Crystal	Symmetry	Case	Functional	Remark	Result	observed
A15 Nb3Ir	-	Al on the Ir site (Al_{Ir}), 1/8 substitution	r²SCAN	-	cell parameter a 5.151 Å; average bond length at the dopant site (12 nearest neighbors) 2.876 Å; lattice volume change on a per-atom basis 0.054 %	-
Pb4 S1 Se1 Te2	R-3m, No. 166	-	r²SCAN	-	cell parameter a 4.458 Å; c-axis length 43.62 Å	-
chromium oxide trifluoride	P41, No. 76	-	r²SCAN	-	cell parameter a 5.153 Å; c-axis length 8.867 Å	a = 5.174, c = 8.921 Å
orthorhombic BaSi2	Pnma	F substituting for Si (site 2 of 3), 1 in 16	HSE	-	cell parameter a 9.154 Å; length of lattice vector b 6.729 Å; c-axis length 11.43 Å; average bond length at the dopant site (3 nearest neighbors) 2.574 Å; lattice volume change on a per-atom basis 0.437 %	-
ordered InSe0.75S0.25	-	P on the S site (P_{S}) (site 2 of 2) in a sheet, 1/4 substitution	r²SCAN	-	cell parameter a 4.022 Å; length of lattice vector b 13.92 Å; vertical height h between the lowest and highest atoms 5.376 Å; average bond length at the dopant site (3 nearest neighbors) 2.523 Å; change in the in-plane area per atom 1.140 %	-
In3Al4P6As	Cm	Ge substituting for Al (site 3 of 4), 1 in 12	r²SCAN	-	cell parameter a 13.30 Å; length of lattice vector b 4.047 Å; c-axis length 12.05 Å; average bond length at the dopant site (4 nearest neighbors) 2.472 Å; lattice volume change on a per-atom basis 0.420 %	-
Mg6 Pd1 Rh2	P-3m1, No. 164	-	r²SCAN	-	cell parameter a 4.530 Å; c-axis length 8.464 Å	-
Br1 Ca2 P1	R-3m, No. 166	-	GGA-PBEsol	-	cell parameter a 4.179 Å; c-axis length 20.80 Å; density 3.025 g cm⁻³; average nearest-neighbor distance ⟨d_NN⟩ 2.892 Å; average bond length from Ca to its 6 closest atoms 2.982 Å	-
Ga4 La2 Pd1 Rh3	C222, No. 21	-	GGA-PBEsol	doubtful: the k-mesh, or the interpolation on it, may be too coarse	cell parameter a 5.995 Å; length of lattice vector b 6.009 Å	-
C7 Hf2 Nb1 Ta4	I4mm, No. 107	-	r²SCAN	-	cell parameter a 3.191 Å; c-axis length 31.55 Å	-
ordered Mg0.5Zn0.5S	Pmc21, No. 26	Cd on the Zn site (Cd_{Zn}), 1/8 substitution	r²SCAN	-	cell parameter a 3.929 Å; length of lattice vector b 6.816 Å; c-axis length 6.395 Å; average bond length at the dopant site (4 nearest neighbors) 2.530 Å; lattice volume change on a per-atom basis 1.609 %	-
A15 Mo3Pt	Pm-3n, No. 223	Sc on the Mo site (Sc_{Mo}), 1/24 substitution	r²SCAN	-	cell parameter a 4.998 Å; average bond length at the dopant site (14 nearest neighbors) 2.930 Å; lattice volume change on a per-atom basis 0.776 %	-
In1 Pd1 Ti1	P-62m, No. 189	-	GGA-PBEsol	-	cell parameter a 7.622 Å; c-axis length 3.035 Å; density 8.779 g cm⁻³; average nearest-neighbor distance ⟨d_NN⟩ 2.742 Å; shortest nearest-neighbor distance 2.690 Å	-
Pt2 Ta1	-	(001)-oriented film, film thickness ca. 8 Å, Miller–Bravais indices {11-20} in the underlying hexagonal lattice	GGA-PBEsol	-	cell parameter a 4.494 Å; length of lattice vector b 4.911 Å; average nearest-neighbor distance ⟨d_NN⟩ 2.606 Å; vertical height h between the lowest and highest atoms 7.131 Å	-
Y2Sc2CSb2	I4/mmm	Ge substituting for Sb, 1 in 10	r²SCAN	-	cell parameter a 4.482 Å; c-axis length 15.63 Å; average bond length at the dopant site (9 nearest neighbors) 3.066 Å; lattice volume change on a per-atom basis -0.757 %	-
Cu9 Mg1 Sn2	R-3m, No. 166	Zn on the Cu site (Zn_{Cu}) (site 1 of 3), 3.7% Zn substitution	r²SCAN	-	cell parameter a 4.968 Å; c-axis length 24.20 Å; average bond length at the dopant site (6 nearest neighbors) 2.489 Å; lattice volume change on a per-atom basis 0.693 %	-
D022 vanadium trialuminide	-	Co on the Al site (Co_{Al}) (site 2 of 2), 1/27 substitution	GGA-PBEsol	-	cell parameter a 3.716 Å; c-axis length 8.268 Å; average bond length at the dopant site (12 nearest neighbors) 2.663 Å; lattice volume change on a per-atom basis -0.941 %	-
Al1 Pd3 Sc2	P-3m1, No. 164	In on the Al site (In_{Al}), 1/8 substitution	r²SCAN	-	cell parameter a 4.558 Å; c-axis length 11.16 Å; average bond length at the dopant site (8 nearest neighbors) 2.877 Å; lattice volume change on a per-atom basis 0.757 %	-
Ag1 Cu6 Pt1	P4/mmm, No. 123	-	r²SCAN	-	cell parameter a 3.710 Å; c-axis length 7.390 Å	-
LaAlTa2O8	Cm	F substituting for O (site 4 of 8), 12.5% F	r²SCAN	doubtful	cell parameter a 14.92 Å	-
Ag4 Au5 In6	Cm, No. 8	-	GGA-PBEsol	-	cell parameter a 7.736 Å; length of lattice vector b 4.455 Å; c-axis length 19.25 Å	-
zinc telluride	P6422, No. 181	W on the Zn site (W_{Zn}), 1/12 substitution	r²SCAN	-	cell parameter a 4.287 Å; c-axis length 9.798 Å; average bond length at the dopant site (4 nearest neighbors) 2.767 Å; lattice volume change on a per-atom basis 0.738 %	-
ordered Mg0.25Zn0.75O	Pmc21, No. 26	N on the O site (N_{O}) (site 1 of 4), 6.25% N substitution	r²SCAN	-	cell parameter a 3.230 Å; length of lattice vector b 11.31 Å; c-axis length 5.226 Å; average bond length at the dopant site (4 nearest neighbors) 2.002 Å; lattice volume change on a per-atom basis 0.659 %	-
C1 Cr1 N5 Nb5	Pm, No. 6	-	r²SCAN	not the ground state	cell parameter a 4.376 Å; length of lattice vector b 4.376 Å; c-axis length 7.009 Å	-